Calculated properties

We ran DFT-r2SCAN on Sn migration by the interstitial mechanism in ZrB2 in P6/mmm and found that its Sn magnetic moment in the lowest-energy configuration is 0 μ_B, its relaxation volume in the lowest-energy state is 32.2 Å3, its shortest Sn–B interatomic distance in the most stable configuration is 2.13 Å and its shortest Sn–Zr interatomic distance in the most stable configuration is 2.68 Å.
We ran RPBE on rescaled PBEsol geometries on the Sn impurity on the (111) surface of cubic cobalt in Fm$\bar{3}$m (unreconstructed, with the B step (close-packed, with a triangular microfacet), on the vicinal (332) surface with terraces 11.3 Å wide, one Sn per 7.3 Å of step, with Sn in place of a top-layer Co atom in the terrace's middle) and found that its μ(Sn) is 0.1 μ_B.